Calculated properties

6-layer stack of BN in Ab Bc Ab Bc Ca Ab stacking, stacking sequence read from the bottom up, capital letters denote anions / rev-vdW-DF2 with spin-orbit coupling (remark: not checked against measurements) / share of the valence band maximum on layer 6 from the bottom 0.00 % / conduction band minimum relative to the vacuum above (at M) -1.599 eV / share of the conduction band minimum on layer 1 from the bottom 0.00 % / share of the conduction band minimum on layer 2 from the bottom 1 % / share of the conduction band minimum on layer 3 from the bottom 6 % / share of the conduction band minimum on layer 4 from the bottom 20 %
a 6-layer stack of WS2 in AbA BcB AbA BcB CaC AbA stacking, sites lettered from the bottom, anions in capitals / rev-vdW-DF2 with spin-orbit coupling (remark: not checked against measurements) / share of the valence band maximum on layer 6 from the bottom 15 % / conduction band minimum relative to the vacuum above (at 0.53 of the way from Γ to K) -4.543 eV / share of the conduction band minimum on layer 1 from the bottom 11 % / share of the conduction band minimum on layer 2 from the bottom 21 % / share of the conduction band minimum on layer 3 from the bottom 39 % / share of the conduction band minimum on layer 4 from the bottom 21 %